{"compound": "gaseous c-C4H2F4", "system": "name: 3,3,4,4-tetrafluorocyclobutene", "method": "binary-encounter-Bethe (BEB) theory on Hartree-Fock orbitals with an ωB97M-V threshold", "remark": "not checked against measurements", "total electron-impact ionization cross section at 12 eV [Å²]": 0.0173, "total electron-impact ionization cross section at 15 eV [Å²]": 0.340, "total electron-impact ionization cross section at 20 eV [Å²]": 1.36, "total electron-impact ionization cross section at 30 eV [Å²]": 4.35, "total electron-impact ionization cross section at 50 eV [Å²]": 7.89, "total electron-impact ionization cross section at 70 eV [Å²]": 9.37}
{"compound": "gaseous ScBr3", "system": "name: scandium tribromide", "method": "binary-encounter-Bethe (BEB) theory on Hartree-Fock orbitals with an ωB97M-V threshold", "remark": "not checked against measurements; Hartree-Fock's electronic state may differ from DFT's", "total electron-impact ionization cross section at 12 eV [Å²]": 0.220, "total electron-impact ionization cross section at 15 eV [Å²]": 2.88, "total electron-impact ionization cross section at 20 eV [Å²]": 6.94, "total electron-impact ionization cross section at 30 eV [Å²]": 11.4, "total electron-impact ionization cross section at 50 eV [Å²]": 14.4, "total electron-impact ionization cross section at 70 eV [Å²]": 14.6}
{"compound": "gaseous AlCl2(SH)", "system": "name: dichloro(sulfanyl)aluminium", "method": "binary-encounter-Bethe (BEB) theory on Hartree-Fock orbitals with an ωB97M-V threshold", "remark": "not checked against measurements", "total electron-impact ionization cross section at 12 eV [Å²]": 0.220, "total electron-impact ionization cross section at 15 eV [Å²]": 1.55, "total electron-impact ionization cross section at 20 eV [Å²]": 4.77, "total electron-impact ionization cross section at 30 eV [Å²]": 8.81, "total electron-impact ionization cross section at 50 eV [Å²]": 11.8, "total electron-impact ionization cross section at 70 eV [Å²]": 12.2}
{"compound": "gaseous InH3(CO)", "system": "name: carbonyltrihydridoindium", "method": "binary-encounter-Bethe (BEB) theory on Hartree-Fock orbitals with an ωB97M-V threshold", "remark": "not checked against measurements", "total electron-impact ionization cross section at 12 eV [Å²]": 0.556, "total electron-impact ionization cross section at 15 eV [Å²]": 1.54, "total electron-impact ionization cross section at 20 eV [Å²]": 3.11, "total electron-impact ionization cross section at 30 eV [Å²]": 5.41, "total electron-impact ionization cross section at 50 eV [Å²]": 7.44, "total electron-impact ionization cross section at 70 eV [Å²]": 7.93}
{"compound": "gaseous TaCl4(OtBu)", "system": "name: (tert-butoxo)tetrachlorotantalum", "method": "binary-encounter-Bethe (BEB) theory on Hartree-Fock orbitals with an ωB97M-V threshold", "remark": "not checked against measurements; its ionization threshold is unsure; Hartree-Fock's electronic state may differ from DFT's", "total electron-impact ionization cross section at 12 eV [Å²]": 0.182, "total electron-impact ionization cross section at 15 eV [Å²]": 2.10, "total electron-impact ionization cross section at 20 eV [Å²]": 8.16, "total electron-impact ionization cross section at 30 eV [Å²]": 17.0, "total electron-impact ionization cross section at 50 eV [Å²]": 24.6, "total electron-impact ionization cross section at 70 eV [Å²]": 26.4}
{"compound": "gaseous SbCl2(NCO)", "system": "name: dichloro(isocyanato)antimony", "method": "binary-encounter-Bethe (BEB) theory on Hartree-Fock orbitals with an ωB97M-V threshold", "remark": "not checked against measurements", "total electron-impact ionization cross section at 12 eV [Å²]": 0.153, "total electron-impact ionization cross section at 15 eV [Å²]": 1.38, "total electron-impact ionization cross section at 20 eV [Å²]": 4.35, "total electron-impact ionization cross section at 30 eV [Å²]": 8.75, "total electron-impact ionization cross section at 50 eV [Å²]": 12.5, "total electron-impact ionization cross section at 70 eV [Å²]": 13.4}
{"compound": "gaseous GeMe3(O2CH)", "system": "name: (formato)trimethylgermane", "method": "binary-encounter-Bethe (BEB) theory on Hartree-Fock orbitals with an ωB97M-V threshold", "remark": "not checked against measurements", "total electron-impact ionization cross section at 12 eV [Å²]": 0.250, "total electron-impact ionization cross section at 15 eV [Å²]": 1.27, "total electron-impact ionization cross section at 20 eV [Å²]": 4.60, "total electron-impact ionization cross section at 30 eV [Å²]": 9.94, "total electron-impact ionization cross section at 50 eV [Å²]": 14.7, "total electron-impact ionization cross section at 70 eV [Å²]": 15.9}
{"compound": "gaseous LaCl3(C2H4)", "system": "name: trichloro(ethylene)lanthanum", "method": "binary-encounter-Bethe (BEB) theory on Hartree-Fock orbitals with an ωB97M-V threshold", "remark": "not checked against measurements; Hartree-Fock's electronic state may differ from DFT's", "total electron-impact ionization cross section at 12 eV [Å²]": 0.272, "total electron-impact ionization cross section at 15 eV [Å²]": 2.98, "total electron-impact ionization cross section at 20 eV [Å²]": 7.50, "total electron-impact ionization cross section at 30 eV [Å²]": 13.3, "total electron-impact ionization cross section at 50 eV [Å²]": 18.1, "total electron-impact ionization cross section at 70 eV [Å²]": 19.0}
{"compound": "gaseous Si(iPr)F3", "system": "name: trifluoro(isopropyl)silane", "method": "binary-encounter-Bethe (BEB) theory on Hartree-Fock orbitals with an ωB97M-V threshold", "remark": "not checked against measurements", "total electron-impact ionization cross section at 12 eV [Å²]": 0.0595, "total electron-impact ionization cross section at 15 eV [Å²]": 0.509, "total electron-impact ionization cross section at 20 eV [Å²]": 2.35, "total electron-impact ionization cross section at 30 eV [Å²]": 6.42, "total electron-impact ionization cross section at 50 eV [Å²]": 10.5, "total electron-impact ionization cross section at 70 eV [Å²]": 11.9}
{"compound": "gaseous BMe2(CH2tBu)", "system": "name: dimethyl(neopentyl)borane", "method": "binary-encounter-Bethe (BEB) theory on Hartree-Fock orbitals with an ωB97M-V threshold", "remark": "not checked against measurements", "total electron-impact ionization cross section at 12 eV [Å²]": 0.280, "total electron-impact ionization cross section at 15 eV [Å²]": 1.78, "total electron-impact ionization cross section at 20 eV [Å²]": 6.54, "total electron-impact ionization cross section at 30 eV [Å²]": 13.7, "total electron-impact ionization cross section at 50 eV [Å²]": 19.6, "total electron-impact ionization cross section at 70 eV [Å²]": 20.9}
{"compound": "gaseous RuO3F", "system": "name: fluorotrioxoruthenium", "method": "binary-encounter-Bethe (BEB) theory on Hartree-Fock orbitals with an ωB97M-V threshold", "remark": "not checked against measurements; its ionization threshold is unsure; Hartree-Fock's electronic state may differ from DFT's", "total electron-impact ionization cross section at 12 eV [Å²]": 0.0309, "total electron-impact ionization cross section at 15 eV [Å²]": 0.200, "total electron-impact ionization cross section at 20 eV [Å²]": 1.09, "total electron-impact ionization cross section at 30 eV [Å²]": 3.54, "total electron-impact ionization cross section at 50 eV [Å²]": 6.24, "total electron-impact ionization cross section at 70 eV [Å²]": 7.37}
{"compound": "gaseous BrCN", "system": "name: cyanogen bromide", "method": "binary-encounter-Bethe (BEB) theory on Hartree-Fock orbitals with an ωB97M-V threshold", "remark": "not checked against measurements", "total electron-impact ionization cross section at 12 eV [Å²]": 0.0437, "total electron-impact ionization cross section at 15 eV [Å²]": 0.619, "total electron-impact ionization cross section at 20 eV [Å²]": 2.08, "total electron-impact ionization cross section at 30 eV [Å²]": 4.22, "total electron-impact ionization cross section at 50 eV [Å²]": 6.02, "total electron-impact ionization cross section at 70 eV [Å²]": 6.43}